Relaxed structures from a DFT study of the etch step (*O)3SiF + CH3F(g) → (*O)2SiF2 + *OCH3 (CH3F breaking the Si-O back bond) on amorphous SiO2 with 4.1 F per nm²

They can include metastable forms, forms that only their symmetry keeps from distorting, and reference structures, such as a clean host or a free molecule. Many lattices were held, and may come from another functional. Learned potentials proposed many of the starting structures, and made any amorphous part.

A slab (1 C, 7 F, 9 H, 54 O and 29 Si atoms), relaxed in r2SCAN+rVV10 with the first 34 atoms held:
100
Lattice="12.0481 0 0 -0.1842 12.0409 0 0 0 25" pbc="T T F"
H 6.495 8.504 6
H 1.397 2.37 6.221
H 5.891 4.253 6.189
H 11.44 11.547 6.235
O 0.269 11.591 6.618
O 0.771 2.226 6.933
O 8.161 3.645 7.092
H 10.633 4.226 7.212
Si 6.606 3.958 7.436
Si 6.571 8.685 7.449
Si 0.771 0.764 7.654
O 7.192 10.182 7.744
H 2.94 4.14 7.884
Si 9.444 3.98 8.027
O 5.941 2.668 8.148
O 7.549 7.546 8.092
O 5.076 8.57 8.086
O 2.237 0.405 8.21
O 6.488 5.182 8.481
O 9.145 0.083 8.704
O 11.695 0.874 8.784
O 9.067 5.368 8.81
O 3.884 10.753 8.875
O 9.703 2.679 8.951
Si 7.654 6.183 8.968
Si 7.948 10.878 9.001
Si 3.326 0.06 9.347
Si 10.2 1.178 9.301
Si 4.285 9.267 9.312
O 8.806 9.659 9.647
O 2.968 8.441 9.835
O 6.863 11.426 10.101
O 5.329 9.28 10.562
O 2.308 11.819 10.685
Si 3.01 4.294 9.328
O 3.006 5.888 9.474
O 4.472 1.163 9.663
Si 5.36 2.516 9.663
O 4.378 3.746 9.991
O 1.798 3.581 10.137
O 7.307 6.456 10.52
Si 2.846 7.025 10.578
O 6.531 2.631 10.789
O 10.348 1.097 10.902
Si 9.177 9.48 11.224
O 1.395 6.806 11.276
O 11.726 3.285 11.545
O 10.658 10.018 11.496
O 4.121 7.037 11.593
Si 1.294 3.314 11.656
O 9.004 7.964 11.743
Si 7.101 11.501 11.711
O 9.045 3.188 11.756
Si 10.453 2.367 11.913
Si 4.971 8.398 11.922
O 7.964 0.875 12.037
Si 7.611 2.447 11.983
Si 7.663 7.079 11.96
Si 1.994 0.289 12.131
O 8.141 10.35 12.103
O 1.954 1.925 12.215
O 0.309 11.817 12.336
O 6.403 7.949 12.523
O 1.702 4.582 12.618
Si 1.166 6.122 12.734
O 5.85 11.381 12.739
Si 11.412 10.606 12.796
O 4.001 9.269 12.875
O 7.988 5.921 13.03
O 11.695 6.114 13.328
O 0.243 9.356 13.325
O 2.731 11.618 13.263
O 10.729 1.828 13.4
O 7.098 2.81 13.48
H 4.036 3.187 13.578
O 1.921 7.174 13.73
O 10.371 11.247 13.876
Si 3.354 10.284 13.961
Si 1.134 8.476 14.355
Si 5.894 11.402 14.386
Si 10.257 0.702 14.45
F 9.214 4.219 14.538
Si 8.542 5.648 14.509
C 3.823 3.103 14.647
O 8.721 1.019 14.799
Si 7.377 1.929 14.831
H 3.594 2.067 14.91
H 2.994 3.759 14.917
Si 11.297 6.488 14.877
O 9.701 6.687 14.946
O 2.273 9.489 14.881
F 7.108 10.524 14.864
O 4.533 10.766 14.942
O 6.18 0.853 14.961
F 4.952 3.501 15.352
O 0.052 7.812 15.376
F 7.372 5.711 15.539
F 11.116 0.859 15.757
F 11.727 5.286 15.797
F 7.436 2.849 16.09

A slab (1 C, 7 F, 9 H, 54 O and 29 Si atoms), relaxed in r2SCAN+rVV10 with the first 34 atoms held:
100
Lattice="12.0481 0 0 -0.1842 12.0409 0 0 0 25" pbc="T T F"
H 6.495 8.504 6
H 1.397 2.37 6.221
H 5.891 4.253 6.189
H 11.44 11.547 6.235
O 0.269 11.591 6.618
O 0.771 2.226 6.933
O 8.161 3.645 7.092
H 10.633 4.226 7.212
Si 6.606 3.958 7.436
Si 6.571 8.685 7.449
Si 0.771 0.764 7.654
O 7.192 10.182 7.744
H 2.94 4.14 7.884
Si 9.444 3.98 8.027
O 5.941 2.668 8.148
O 7.549 7.546 8.092
O 5.076 8.57 8.086
O 2.237 0.405 8.21
O 6.488 5.182 8.481
O 9.145 0.083 8.704
O 11.695 0.874 8.784
O 9.067 5.368 8.81
O 3.884 10.753 8.875
O 9.703 2.679 8.951
Si 7.654 6.183 8.968
Si 7.948 10.878 9.001
Si 3.326 0.06 9.347
Si 10.2 1.178 9.301
Si 4.285 9.267 9.312
O 8.806 9.659 9.647
O 2.968 8.441 9.835
O 6.863 11.426 10.101
O 5.329 9.28 10.562
O 2.308 11.819 10.685
Si 2.894 4.279 9.36
O 2.947 5.875 9.516
Si 5.321 2.54 9.648
O 4.49 1.149 9.664
O 4.263 3.699 9.992
O 1.66 3.62 10.225
O 7.373 6.448 10.538
Si 2.866 7.035 10.61
O 6.515 2.787 10.73
O 10.352 1.086 10.903
Si 9.311 9.53 11.185
O 1.454 6.83 11.383
O 10.84 9.976 11.408
O 4.173 7.053 11.589
O 9.08 8.028 11.715
Si 7.192 11.546 11.681
O 9.054 3.215 11.844
Si 1.285 3.283 11.789
O 7.929 0.984 11.86
Si 7.576 2.531 11.918
Si 7.744 7.142 11.941
Si 5.027 8.411 11.923
O 11.731 3.066 11.964
O 8.355 10.502 12.048
Si 10.353 2.214 12.074
Si 2.087 0.294 12.168
O 2.084 1.93 12.246
O 6.483 8.008 12.485
O 0.391 11.845 12.457
O 1.715 4.579 12.707
Si 1.266 6.147 12.847
Si 11.562 10.523 12.761
O 6.035 11.354 12.787
O 4.118 9.293 12.904
O 8.088 6.079 13.11
O 0.512 9.337 13.231
O 2.909 11.675 13.258
O 6.906 2.842 13.368
O 10.194 1.473 13.504
O 11.807 6.202 13.466
O 2.095 7.175 13.819
O 10.416 10.923 13.843
Si 3.616 10.387 13.985
O 8.107 0.035 14.388
Si 9.729 0.165 14.361
Si 1.377 8.553 14.366
Si 6.401 11.298 14.408
Si 8.446 6.271 14.667
Si 6.882 2.468 14.918
O 9.805 7.099 14.917
O 2.498 9.593 14.896
F 7.032 9.925 14.939
O 4.84 10.886 14.896
Si 11.373 6.731 14.952
O 6.051 1.037 15.225
F 8.621 4.829 15.265
H 3.969 1.21 15.419
F 7.275 6.975 15.43
O 0.245 7.993 15.408
F 6.045 3.593 15.628
F 8.256 2.375 15.652
F 10.2 0.393 15.846
F 11.589 5.563 15.985
C 4.837 1.144 16.071
H 4.792 0.253 16.683
H 4.932 2.034 16.685

A slab (1 C, 7 F, 9 H, 54 O and 29 Si atoms), relaxed in r2SCAN+rVV10 with the first 34 atoms held:
100
Lattice="12.0481 0 0 -0.1842 12.0409 0 0 0 25" pbc="T T F"
H 6.495 8.504 6
H 1.397 2.37 6.221
H 5.891 4.253 6.189
H 11.44 11.547 6.235
O 0.269 11.591 6.618
O 0.771 2.226 6.933
O 8.161 3.645 7.092
H 10.633 4.226 7.212
Si 6.606 3.958 7.436
Si 6.571 8.685 7.449
Si 0.771 0.764 7.654
O 7.192 10.182 7.744
H 2.94 4.14 7.884
Si 9.444 3.98 8.027
O 5.941 2.668 8.148
O 7.549 7.546 8.092
O 5.076 8.57 8.086
O 2.237 0.405 8.21
O 6.488 5.182 8.481
O 9.145 0.083 8.704
O 11.695 0.874 8.784
O 9.067 5.368 8.81
O 3.884 10.753 8.875
O 9.703 2.679 8.951
Si 7.654 6.183 8.968
Si 7.948 10.878 9.001
Si 3.326 0.06 9.347
Si 10.2 1.178 9.301
Si 4.285 9.267 9.312
O 8.806 9.659 9.647
O 2.968 8.441 9.835
O 6.863 11.426 10.101
O 5.329 9.28 10.562
O 2.308 11.819 10.685
Si 2.981 4.287 9.337
O 2.989 5.884 9.474
O 4.478 1.16 9.666
Si 5.363 2.523 9.683
O 4.355 3.738 9.988
O 1.767 3.593 10.174
O 7.284 6.489 10.508
Si 2.864 7.023 10.581
O 10.332 1.056 10.897
O 6.476 2.658 10.884
Si 9.225 9.474 11.206
O 1.442 6.809 11.325
O 10.735 9.946 11.442
O 4.154 7.034 11.579
O 9.036 3.141 11.71
O 11.726 3.195 11.664
Si 1.291 3.3 11.704
O 9.006 7.968 11.733
Si 7.135 11.482 11.701
Si 7.639 7.123 11.942
Si 4.965 8.413 11.919
Si 10.417 2.292 11.953
Si 1.989 0.284 12.128
O 7.894 0.878 12.068
Si 7.601 2.458 12.058
O 8.24 10.394 12.09
O 1.991 1.916 12.236
O 0.301 11.817 12.33
O 6.409 8.021 12.522
O 1.709 4.569 12.66
O 5.893 11.235 12.719
Si 1.222 6.125 12.782
Si 11.476 10.534 12.752
O 3.968 9.257 12.869
O 7.886 5.97 13.024
O 0.39 9.323 13.228
O 11.751 6.192 13.347
O 2.723 11.609 13.262
O 10.565 1.659 13.419
O 7.278 2.823 13.617
H 4.425 1.507 13.795
O 1.996 7.15 13.796
F 9.757 4.48 13.877
O 10.411 11.066 13.86
Si 3.348 10.28 13.959
Si 8.744 5.598 14.318
Si 5.935 11.314 14.346
Si 1.192 8.474 14.355
Si 10.171 0.486 14.454
O 8.583 0.616 14.783
O 6.154 0.862 14.785
C 4.878 1.585 14.783
Si 11.301 6.573 14.877
O 9.699 6.786 14.874
O 2.297 9.504 14.919
O 4.544 10.765 14.922
Si 7.778 2.052 15.017
H 5.096 2.62 15.016
F 7.073 10.435 14.952
F 7.753 5.17 15.448
O 0.06 7.898 15.367
H 4.229 1.151 15.54
F 9.086 2.862 15.485
F 11.023 0.672 15.762
F 11.684 5.397 15.848
F 6.942 2.458 16.31

A slab (1 C, 7 F, 9 H, 54 O and 29 Si atoms), relaxed in r2SCAN+rVV10 with the first 34 atoms held:
100
Lattice="12.0481 0 0 -0.1842 12.0409 0 0 0 25" pbc="T T F"
H 6.495 8.504 6
H 1.397 2.37 6.221
H 5.891 4.253 6.189
H 11.44 11.547 6.235
O 0.269 11.591 6.618
O 0.771 2.226 6.933
O 8.161 3.645 7.092
H 10.633 4.226 7.212
Si 6.606 3.958 7.436
Si 6.571 8.685 7.449
Si 0.771 0.764 7.654
O 7.192 10.182 7.744
H 2.94 4.14 7.884
Si 9.444 3.98 8.027
O 5.941 2.668 8.148
O 7.549 7.546 8.092
O 5.076 8.57 8.086
O 2.237 0.405 8.21
O 6.488 5.182 8.481
O 9.145 0.083 8.704
O 11.695 0.874 8.784
O 9.067 5.368 8.81
O 3.884 10.753 8.875
O 9.703 2.679 8.951
Si 7.654 6.183 8.968
Si 7.948 10.878 9.001
Si 3.326 0.06 9.347
Si 10.2 1.178 9.301
Si 4.285 9.267 9.312
O 8.806 9.659 9.647
O 2.968 8.441 9.835
O 6.863 11.426 10.101
O 5.329 9.28 10.562
O 2.308 11.819 10.685
Si 3.024 4.287 9.332
O 2.995 5.883 9.473
O 4.474 1.167 9.66
Si 5.384 2.51 9.703
O 4.4 3.753 9.993
O 1.814 3.572 10.149
O 7.246 6.481 10.495
Si 2.844 7.021 10.576
O 10.305 1.069 10.901
O 6.487 2.601 10.938
Si 9.126 9.471 11.236
O 1.405 6.798 11.298
O 11.7 3.266 11.507
O 10.611 9.969 11.534
O 4.122 7.033 11.585
Si 1.269 3.302 11.652
O 8.959 7.948 11.729
Si 7.038 11.477 11.704
O 9.012 3.13 11.768
Si 10.436 2.342 11.902
Si 7.6 7.095 11.932
Si 4.939 8.412 11.925
Si 1.932 0.272 12.105
Si 7.6 2.4 12.136
O 8.065 10.316 12.117
O 7.892 0.816 12.186
O 1.906 1.905 12.217
O 0.235 11.811 12.235
O 6.368 7.97 12.536
O 5.63 11.356 12.481
O 1.663 4.558 12.635
Si 1.159 6.108 12.75
Si 11.423 10.572 12.781
O 3.93 9.234 12.885
O 7.901 5.907 12.966
O 11.683 6.137 13.327
O 0.328 9.358 13.273
O 2.576 11.54 13.26
O 10.748 1.797 13.379
O 7.367 2.773 13.732
O 1.914 7.138 13.77
O 5.024 1.313 13.872
O 10.437 11.203 13.919
Si 3.273 10.249 13.964
Si 5.416 11.87 14.017
F 9.519 4.39 14.195
H 3.21 2.146 14.363
Si 8.607 5.668 14.375
Si 1.133 8.458 14.36
Si 10.456 0.677 14.494
F 6.826 11.666 14.688
C 4.214 2.069 14.78
O 9.646 6.814 14.844
H 4.647 3.066 14.871
Si 11.239 6.547 14.852
O 2.268 9.442 14.946
O 4.457 10.879 14.852
O 9.01 1.032 15.094
Si 7.896 2.191 15.174
F 7.48 5.533 15.45
O 0.003 7.859 15.359
F 11.535 0.838 15.629
H 4.171 1.605 15.766
F 11.591 5.368 15.832
F 6.658 1.714 16.024
F 8.484 3.301 16.12

A slab (1 C, 7 F, 9 H, 54 O and 29 Si atoms), relaxed in r2SCAN+rVV10 with the first 34 atoms held:
100
Lattice="12.0481 0 0 -0.1842 12.0409 0 0 0 25" pbc="T T F"
H 6.495 8.504 6
H 1.397 2.37 6.221
H 5.891 4.253 6.189
H 11.44 11.547 6.235
O 0.269 11.591 6.618
O 0.771 2.226 6.933
O 8.161 3.645 7.092
H 10.633 4.226 7.212
Si 6.606 3.958 7.436
Si 6.571 8.685 7.449
Si 0.771 0.764 7.654
O 7.192 10.182 7.744
H 2.94 4.14 7.884
Si 9.444 3.98 8.027
O 5.941 2.668 8.148
O 7.549 7.546 8.092
O 5.076 8.57 8.086
O 2.237 0.405 8.21
O 6.488 5.182 8.481
O 9.145 0.083 8.704
O 11.695 0.874 8.784
O 9.067 5.368 8.81
O 3.884 10.753 8.875
O 9.703 2.679 8.951
Si 7.654 6.183 8.968
Si 7.948 10.878 9.001
Si 3.326 0.06 9.347
Si 10.2 1.178 9.301
Si 4.285 9.267 9.312
O 8.806 9.659 9.647
O 2.968 8.441 9.835
O 6.863 11.426 10.101
O 5.329 9.28 10.562
O 2.308 11.819 10.685
Si 3.016 4.3 9.328
O 3.002 5.896 9.468
O 4.47 1.164 9.662
Si 5.359 2.517 9.663
O 4.391 3.756 9.966
O 1.811 3.596 10.156
O 7.308 6.457 10.52
Si 2.844 7.025 10.58
O 6.541 2.616 10.782
O 10.338 1.09 10.903
Si 9.18 9.481 11.223
O 1.396 6.807 11.286
O 11.734 3.271 11.539
O 10.662 10.02 11.493
O 4.118 7.039 11.597
O 9.046 3.186 11.748
Si 1.304 3.317 11.67
O 9.004 7.965 11.742
Si 7.102 11.498 11.709
Si 10.454 2.366 11.906
Si 4.968 8.4 11.921
Si 7.611 2.449 11.98
Si 7.661 7.082 11.958
Si 1.999 0.296 12.132
O 7.954 0.871 12.068
O 8.145 10.35 12.102
O 1.959 1.928 12.224
O 0.309 11.828 12.337
O 6.401 7.948 12.525
O 1.662 4.586 12.648
Si 1.149 6.129 12.743
O 5.843 11.357 12.726
F 4.548 3.998 12.804
Si 11.414 10.615 12.791
O 3.997 9.264 12.88
O 7.988 5.927 13.034
O 11.676 6.144 13.337
O 0.25 9.368 13.321
O 2.732 11.615 13.262
O 10.713 1.837 13.401
O 7.136 2.816 13.491
O 1.909 7.179 13.742
O 10.366 11.253 13.87
Si 3.353 10.286 13.962
C 4.386 4.411 14.129
H 4.072 5.457 14.126
Si 1.131 8.49 14.359
Si 5.895 11.386 14.369
Si 10.278 0.707 14.459
Si 8.533 5.683 14.519
H 3.624 3.785 14.596
F 9.189 4.249 14.6
H 5.341 4.306 14.644
Si 7.396 1.913 14.823
F 7.118 10.518 14.848
O 6.197 0.841 14.931
O 8.758 1.043 14.877
Si 11.284 6.521 14.885
O 2.273 9.496 14.889
O 4.539 10.756 14.942
O 9.686 6.727 14.952
O 0.042 7.842 15.384
F 7.347 5.771 15.536
F 11.174 0.851 15.742
F 11.7 5.323 15.817
F 7.303 2.865 16.065

A slab (1 C, 7 F, 9 H, 54 O and 29 Si atoms), relaxed in r2SCAN+rVV10 with the first 34 atoms held:
100
Lattice="12.0481 0 0 -0.1842 12.0409 0 0 0 25" pbc="T T F"
H 6.495 8.504 6
H 1.397 2.37 6.221
H 5.891 4.253 6.189
H 11.44 11.547 6.235
O 0.269 11.591 6.618
O 0.771 2.226 6.933
O 8.161 3.645 7.092
H 10.633 4.226 7.212
Si 6.606 3.958 7.436
Si 6.571 8.685 7.449
Si 0.771 0.764 7.654
O 7.192 10.182 7.744
H 2.94 4.14 7.884
Si 9.444 3.98 8.027
O 5.941 2.668 8.148
O 7.549 7.546 8.092
O 5.076 8.57 8.086
O 2.237 0.405 8.21
O 6.488 5.182 8.481
O 9.145 0.083 8.704
O 11.695 0.874 8.784
O 9.067 5.368 8.81
O 3.884 10.753 8.875
O 9.703 2.679 8.951
Si 7.654 6.183 8.968
Si 7.948 10.878 9.001
Si 3.326 0.06 9.347
Si 10.2 1.178 9.301
Si 4.285 9.267 9.312
O 8.806 9.659 9.647
O 2.968 8.441 9.835
O 6.863 11.426 10.101
O 5.329 9.28 10.562
O 2.308 11.819 10.685
Si 3.016 4.297 9.329
O 2.993 5.893 9.47
O 4.468 1.166 9.661
Si 5.36 2.519 9.665
O 4.394 3.762 9.971
O 1.815 3.584 10.154
O 7.306 6.455 10.52
Si 2.843 7.025 10.579
O 6.541 2.615 10.785
O 10.338 1.089 10.903
Si 9.18 9.476 11.222
O 1.395 6.813 11.287
O 11.73 3.275 11.532
O 10.661 10.014 11.492
O 4.121 7.035 11.591
Si 1.3 3.313 11.667
O 9.005 7.961 11.738
Si 7.102 11.493 11.709
O 9.044 3.181 11.752
Si 10.455 2.365 11.905
Si 4.967 8.396 11.92
Si 7.61 2.441 11.983
Si 7.661 7.079 11.957
Si 1.997 0.291 12.132
O 7.956 0.864 12.069
O 8.144 10.344 12.101
O 1.94 1.92 12.227
O 0.312 11.812 12.337
O 6.401 7.947 12.524
O 1.66 4.586 12.639
Si 1.148 6.129 12.74
O 5.845 11.35 12.727
Si 11.415 10.602 12.792
F 4.38 3.561 12.911
O 3.994 9.261 12.876
O 7.99 5.922 13.031
O 11.673 6.142 13.334
O 0.244 9.351 13.322
O 2.735 11.617 13.263
O 10.722 1.832 13.398
O 7.137 2.805 13.496
O 1.909 7.169 13.747
O 10.37 11.246 13.872
Si 3.351 10.282 13.96
C 4.241 3.639 14.301
Si 1.129 8.48 14.362
Si 5.9 11.369 14.369
Si 10.289 0.702 14.456
H 3.285 4.114 14.522
Si 8.533 5.668 14.514
F 9.194 4.236 14.587
H 4.266 2.627 14.708
H 5.066 4.234 14.698
Si 7.406 1.901 14.826
F 7.116 10.49 14.844
O 6.213 0.821 14.938
O 8.769 1.035 14.877
Si 11.282 6.511 14.884
O 2.269 9.494 14.885
O 4.538 10.751 14.94
O 9.684 6.711 14.956
O 0.041 7.831 15.388
F 7.343 5.74 15.527
F 11.189 0.85 15.737
F 11.704 5.307 15.807
F 7.311 2.849 16.071

A slab (1 C, 7 F, 9 H, 54 O and 29 Si atoms), relaxed in r2SCAN+rVV10 with the first 34 atoms held:
100
Lattice="12.0481 0 0 -0.1842 12.0409 0 0 0 25" pbc="T T F"
H 6.495 8.504 6
H 1.397 2.37 6.221
H 5.891 4.253 6.189
H 11.44 11.547 6.235
O 0.269 11.591 6.618
O 0.771 2.226 6.933
O 8.161 3.645 7.092
H 10.633 4.226 7.212
Si 6.606 3.958 7.436
Si 6.571 8.685 7.449
Si 0.771 0.764 7.654
O 7.192 10.182 7.744
H 2.94 4.14 7.884
Si 9.444 3.98 8.027
O 5.941 2.668 8.148
O 7.549 7.546 8.092
O 5.076 8.57 8.086
O 2.237 0.405 8.21
O 6.488 5.182 8.481
O 9.145 0.083 8.704
O 11.695 0.874 8.784
O 9.067 5.368 8.81
O 3.884 10.753 8.875
O 9.703 2.679 8.951
Si 7.654 6.183 8.968
Si 7.948 10.878 9.001
Si 3.326 0.06 9.347
Si 10.2 1.178 9.301
Si 4.285 9.267 9.312
O 8.806 9.659 9.647
O 2.968 8.441 9.835
O 6.863 11.426 10.101
O 5.329 9.28 10.562
O 2.308 11.819 10.685
Si 3.012 4.296 9.329
O 3.002 5.892 9.467
O 4.471 1.164 9.66
Si 5.36 2.517 9.662
O 4.382 3.75 9.989
O 1.804 3.586 10.147
O 7.31 6.457 10.52
Si 2.848 7.024 10.578
O 6.538 2.627 10.783
O 10.345 1.096 10.903
Si 9.183 9.484 11.223
O 1.403 6.799 11.288
O 10.664 10.025 11.494
O 11.738 3.279 11.554
O 4.13 7.032 11.584
Si 1.308 3.313 11.669
O 9.009 7.967 11.739
Si 7.098 11.496 11.71
O 9.049 3.185 11.751
Si 10.458 2.368 11.912
Si 4.971 8.397 11.921
Si 7.612 2.451 11.981
Si 7.666 7.084 11.957
Si 2.003 0.289 12.136
O 7.948 0.873 12.062
O 8.15 10.355 12.1
O 1.967 1.922 12.216
O 0.314 11.822 12.35
O 6.406 7.952 12.522
O 1.713 4.578 12.633
Si 1.178 6.116 12.748
O 5.837 11.344 12.718
Si 11.41 10.613 12.799
O 3.99 9.253 12.876
O 7.992 5.925 13.028
O 11.707 6.102 13.348
O 0.234 9.36 13.335
O 2.741 11.61 13.26
O 10.719 1.835 13.405
O 7.11 2.835 13.475
O 1.922 7.183 13.737
O 10.357 11.255 13.873
Si 3.356 10.277 13.963
Si 1.133 8.482 14.36
Si 5.888 11.394 14.365
Si 10.251 0.711 14.454
Si 8.536 5.677 14.513
F 9.187 4.241 14.59
O 8.727 1.054 14.84
Si 7.361 1.925 14.815
F 7.127 10.539 14.828
O 6.152 0.866 14.875
Si 11.297 6.495 14.888
O 9.7 6.716 14.934
O 2.268 9.497 14.887
O 4.546 10.74 14.941
O 0.053 7.819 15.386
F 7.359 5.778 15.536
F 11.118 0.848 15.761
F 11.688 5.302 15.836
F 7.292 2.877 16.053
H 8.65 10.731 16.864
F 7.169 12.032 17.326
C 8.376 11.42 17.667
H 9.32 0.154 17.786
H 8.234 10.875 18.601

A slab (1 C, 7 F, 9 H, 54 O and 29 Si atoms), relaxed in r2SCAN+rVV10 with the first 34 atoms held:
100
Lattice="12.0481 0 0 -0.1842 12.0409 0 0 0 25" pbc="T T F"
H 6.495 8.504 6
H 1.397 2.37 6.221
H 5.891 4.253 6.189
H 11.44 11.547 6.235
O 0.269 11.591 6.618
O 0.771 2.226 6.933
O 8.161 3.645 7.092
H 10.633 4.226 7.212
Si 6.606 3.958 7.436
Si 6.571 8.685 7.449
Si 0.771 0.764 7.654
O 7.192 10.182 7.744
H 2.94 4.14 7.884
Si 9.444 3.98 8.027
O 5.941 2.668 8.148
O 7.549 7.546 8.092
O 5.076 8.57 8.086
O 2.237 0.405 8.21
O 6.488 5.182 8.481
O 9.145 0.083 8.704
O 11.695 0.874 8.784
O 9.067 5.368 8.81
O 3.884 10.753 8.875
O 9.703 2.679 8.951
Si 7.654 6.183 8.968
Si 7.948 10.878 9.001
Si 3.326 0.06 9.347
Si 10.2 1.178 9.301
Si 4.285 9.267 9.312
O 8.806 9.659 9.647
O 2.968 8.441 9.835
O 6.863 11.426 10.101
O 5.329 9.28 10.562
O 2.308 11.819 10.685
Si 3.012 4.295 9.328
O 3.008 5.89 9.469
O 4.471 1.164 9.659
Si 5.361 2.516 9.664
O 4.379 3.747 9.994
O 1.798 3.585 10.136
O 7.307 6.455 10.52
Si 2.846 7.024 10.576
O 6.533 2.628 10.792
O 10.349 1.097 10.901
Si 9.179 9.48 11.224
O 1.397 6.802 11.274
O 11.73 3.282 11.549
O 10.661 10.018 11.491
O 4.122 7.036 11.592
Si 1.298 3.312 11.656
O 9.005 7.962 11.738
Si 7.102 11.5 11.711
O 9.048 3.186 11.757
Si 10.456 2.364 11.915
Si 4.97 8.4 11.922
O 7.967 0.872 12.04
Si 7.615 2.445 11.985
Si 7.663 7.08 11.959
Si 1.997 0.289 12.132
O 8.14 10.346 12.102
O 1.962 1.926 12.211
O 0.31 11.82 12.335
O 6.402 7.948 12.522
O 1.709 4.582 12.616
Si 1.169 6.121 12.733
O 5.849 11.381 12.737
Si 11.416 10.605 12.792
O 3.998 9.269 12.873
O 7.982 5.922 13.032
O 11.701 6.108 13.331
O 0.251 9.355 13.314
O 2.736 11.62 13.261
O 10.727 1.825 13.402
O 7.107 2.81 13.482
H 4.497 4.762 13.647
O 1.926 7.176 13.725
H 3.859 3.094 13.835
O 10.37 11.242 13.869
Si 3.356 10.287 13.962
Si 1.138 8.479 14.35
C 4.108 4.023 14.354
Si 5.894 11.406 14.384
Si 10.259 0.696 14.452
Si 8.537 5.668 14.515
F 9.198 4.235 14.566
O 8.725 1.016 14.806
Si 7.381 1.927 14.833
H 3.226 4.414 14.865
Si 11.298 6.493 14.876
O 9.703 6.707 14.93
O 2.274 9.493 14.878
F 7.114 10.53 14.856
O 4.538 10.761 14.941
O 6.178 0.858 14.956
F 5.083 3.753 15.306
O 0.057 7.816 15.37
F 7.368 5.763 15.544
F 11.124 0.845 15.755
F 11.714 5.295 15.808
F 7.436 2.841 16.097

A slab (1 C, 7 F, 9 H, 54 O and 29 Si atoms), relaxed in r2SCAN+rVV10 with the first 34 atoms held:
100
Lattice="12.0481 0 0 -0.1842 12.0409 0 0 0 25" pbc="T T F"
H 6.495 8.504 6
H 1.397 2.37 6.221
H 5.891 4.253 6.189
H 11.44 11.547 6.235
O 0.269 11.591 6.618
O 0.771 2.226 6.933
O 8.161 3.645 7.092
H 10.633 4.226 7.212
Si 6.606 3.958 7.436
Si 6.571 8.685 7.449
Si 0.771 0.764 7.654
O 7.192 10.182 7.744
H 2.94 4.14 7.884
Si 9.444 3.98 8.027
O 5.941 2.668 8.148
O 7.549 7.546 8.092
O 5.076 8.57 8.086
O 2.237 0.405 8.21
O 6.488 5.182 8.481
O 9.145 0.083 8.704
O 11.695 0.874 8.784
O 9.067 5.368 8.81
O 3.884 10.753 8.875
O 9.703 2.679 8.951
Si 7.654 6.183 8.968
Si 7.948 10.878 9.001
Si 3.326 0.06 9.347
Si 10.2 1.178 9.301
Si 4.285 9.267 9.312
O 8.806 9.659 9.647
O 2.968 8.441 9.835
O 6.863 11.426 10.101
O 5.329 9.28 10.562
O 2.308 11.819 10.685
Si 2.941 4.271 9.349
O 2.962 5.868 9.496
Si 5.339 2.52 9.639
O 4.478 1.151 9.66
O 4.31 3.706 10.003
O 1.71 3.576 10.179
O 7.355 6.489 10.523
O 6.586 2.666 10.649
Si 2.862 7.024 10.591
O 10.265 1.037 10.904
Si 9.279 9.541 11.199
O 1.45 6.8 11.356
O 10.83 9.911 11.385
O 4.163 7.035 11.573
Si 1.288 3.251 11.725
Si 7.164 11.556 11.708
O 11.727 3.065 11.794
O 9.01 8.066 11.779
O 9.046 3.146 11.851
Si 4.998 8.401 11.921
Si 10.372 2.206 12.031
Si 7.522 2.58 11.971
Si 7.707 7.125 11.961
O 8.413 10.603 12.053
Si 2.061 0.281 12.151
O 7.712 0.995 12.188
O 2.059 1.908 12.244
O 0.366 11.807 12.334
O 6.433 7.97 12.52
O 1.714 4.53 12.658
Si 11.639 10.436 12.678
Si 1.231 6.079 12.795
O 5.992 11.128 12.753
H 4.824 3.728 12.854
O 4.033 9.239 12.908
O 8.067 5.973 13.017
O 0.608 9.242 13.064
O 6.831 3.316 13.222
O 2.809 11.611 13.269
O 11.75 6.113 13.36
O 10.402 1.49 13.473
H 5.149 2.107 13.537
C 5.448 3.162 13.553
O 2.029 7.063 13.834
O 10.657 10.877 13.898
Si 3.437 10.294 13.987
Si 1.282 8.446 14.313
Si 6.127 11.047 14.379
Si 10.689 0.322 14.54
F 9.333 4.207 14.457
Si 8.621 5.609 14.471
H 5.306 3.55 14.562
F 7.069 9.847 14.774
Si 11.336 6.561 14.883
O 2.362 9.488 14.913
O 4.642 10.791 14.941
O 6.925 0.346 15.016
O 9.734 6.685 14.959
F -0.008 0.664 15.277
O 0.058 7.947 15.267
F 7.444 5.578 15.502
O 9.511 0.297 15.63
F 11.82 5.446 15.885
Si 8.056 0.791 16.075
F 7.998 2.351 16.204
F 7.733 0.173 17.478
